First-principles data

According to r²SCAN, HfTi3Pd2 in P4mm has a phonon resistivity ρ_ph perpendicular to c at T = 300 K of 18.50 μΩ cm, a phonon-limited resistivity along the c axis at 300 K of 33.53 μΩ cm, a λ_ep of 0.391 and a conduction-electron mean free path at 300 K of 6.791 nm.
At the GGA-PBEsol level, CaHfPt2 in P4/mmm (constrained to the CaHfNi2 lattice) shows a phonon resistivity ρ_ph perpendicular to c at T = 300 K of 11.49 μΩ cm, a phonon-limited resistivity along the c axis at 300 K of 14.82 μΩ cm, a λ_ep of 0.357 and a conduction-electron mean free path at 300 K of 8.998 nm.
At the r²SCAN level, Ir3InAl2 in P4/mmm shows a phonon resistivity ρ_ph perpendicular to c at T = 300 K of 5.003 μΩ cm, a phonon-limited resistivity along the c axis at 300 K of 6.093 μΩ cm, a λ_ep of 0.193 and a conduction-electron mean free path at 300 K of 36.72 nm.
At the GGA-PBEsol level, In3N2As in I-4m2 (remark: doubtful) shows a phonon resistivity ρ_ph perpendicular to c at T = 300 K of 113.9 μΩ cm, a phonon-limited resistivity along the c axis at 300 K of 201.0 μΩ cm, a λ_ep of 0.352 and a conduction-electron mean free path at 300 K of 7.938 nm.